Computed values

Formula  Space group  Method  Calculated smallest valence-to-conduction band separation at the same k-point [eV]
Cs1 Ga1 Hg2 S4  I-42m  DFT-HSE06  0.50
Cu1 F6 Mo1  P-1  r2SCAN+U  0.99
Cs2 Ga1 Ni1 O4  I-4  r2SCAN+U  1.93
LuAuSe2  Pnma  r2SCAN+rVV10  1.87